dissociation of adsorbed HCHO into adsorbed CH2 and O on Rh(100) / harmonic transition-state theory on RPBE//rev-vdW-DF2 / log10 of the forward rate constant in s⁻¹ at 200 °C: 2.8 / log10 of the forward rate constant in s⁻¹ at 300 °C: 4.6 / log10 of the forward rate constant in s⁻¹ at 400 °C: 6.0 / log10 of the reverse rate constant in s⁻¹ at 300 °C, per site at unit coverages: 3.5 / log10 of the reaction probability per incident gas molecule at 300 °C: -7.3
surface step N2H4* + F* → NH2NH* + HF* on an Ir(111) slab carrying 7.8 preadsorbed F atoms per nm², supercell area of 1.03 nm² / harmonic transition-state theory on r²SCAN+rVV10//rev-vdW-DF2 (remark: the same calculation in rev-vdW-DF2 missed its lab check on clean surfaces' barriers; a lower minimum lies just before the saddle; may be too fast, as any rise to the separated fragments isn't counted) / log10 of the site-normalized forward rate constant in s⁻¹ at unit coverages, 200 °C: 6.5 / log10 of the site-normalized forward rate constant in s⁻¹ at unit coverages, 300 °C: 7.7 / log10 of the site-normalized forward rate constant in s⁻¹ at unit coverages, 400 °C: 8.5
the reaction HfH(NH2)F* → HfH(NH2)* + F* on Hf/N-terminated HfN(100) / harmonic transition-state theory on optB88-vdW//rev-vdW-DF2 (remark: the same calculation in rev-vdW-DF2 missed its lab check on barriers) / log10 of the forward rate constant in s⁻¹ at 200 °C: 2.1 / log10 of the forward rate constant in s⁻¹ at 300 °C: 4.0 / log10 of the forward rate constant in s⁻¹ at 400 °C: 5.3 / log10 of the reverse rate constant in s⁻¹ at 300 °C, per site at unit coverages: 5.9
the reaction Al(CH3)2(Cp)* → Al(CH3)(Cp)* + CH3* on Al-terminated Ni2Al3(10-11) / harmonic transition-state theory on r²SCAN+rVV10//rev-vdW-DF2 (remark: the same calculation in rev-vdW-DF2 missed its lab check on barriers; an adsorbate's ring lies on the surface, and has nearly left its metal) / log10 of the forward rate constant in s⁻¹ at 200 °C: 8.8 / log10 of the forward rate constant in s⁻¹ at 300 °C: 9.8 / log10 of the forward rate constant in s⁻¹ at 400 °C: 10.6
reaction Al(N(CH3)2)(acac)* → Al(acac)* + N(CH3)2* on Al/Cu-terminated θ-CuAl2(101), acac: acetylacetonate / harmonic transition-state theory on r²SCAN+rVV10//rev-vdW-DF2 (remark: the same calculation in rev-vdW-DF2 missed its lab check on barriers) / log10 of the forward rate constant in s⁻¹ at 200 °C: 5.5 / log10 of the forward rate constant in s⁻¹ at 300 °C: 7.2 / log10 of the forward rate constant in s⁻¹ at 400 °C: 8.4 / log10 of the reverse rate constant in s⁻¹ at 300 °C, per site at unit coverages: 10.6
(CH3)2NNH2* → CH3N(CH2)NH2* + H* on Mo(110) precovered with 10.7 F/nm², supercell area of 1.12 nm² / harmonic transition-state theory on RPBE//rev-vdW-DF2 (remark: the layer rearranges into a higher form than its reference, and a lower one may exist; the layer has a lower arrangement that the search missed; the barrier may be too high, as the path starts above the reactants' lowest state; may be too fast, as any rise to the separated fragments isn't counted) / log10 of the forward rate constant in s⁻¹ at 200 °C: 4.7 / log10 of the forward rate constant in s⁻¹ at 300 °C: 6.1 / log10 of the forward rate constant in s⁻¹ at 400 °C: 7.2
CO* → C* + O* on Si-terminated TaSi2(10-12) with 15.7 Si/nm² preadsorbed, supercell area of 1.53 nm² / harmonic transition-state theory on optB88-vdW//rev-vdW-DF2 (remark: the same calculation in rev-vdW-DF2 missed its lab check on clean surfaces' barriers; an adsorbed state may be short-lived; the layer has a lower arrangement that the search missed; the saddle has no imaginary mode on a rigid slab; the surface itself rearranges; the layer is metastable) / log10 of the forward rate constant in s⁻¹ at 200 °C: 6.0 / log10 of the forward rate constant in s⁻¹ at 300 °C: 7.0 / log10 of the forward rate constant in s⁻¹ at 400 °C: 7.8
SiHCl3* → SiHCl2* + Cl*, Co/Si-terminated CoSi(100), 1.3 iPr-amd nm⁻² precoverage, 1.56 nm² cell, iPr-amd: N,N'-diisopropylacetamidinate / harmonic transition-state theory on RPBE//rev-vdW-DF2 (remark: the saddle is mainly another motion than the bond's breaking; the reactant is unbound in this method, so this means little) / log10 of the forward rate constant in s⁻¹ at 200 °C: 10.2 / log10 of the forward rate constant in s⁻¹ at 300 °C: 10.6 / log10 of the forward rate constant in s⁻¹ at 400 °C: 10.9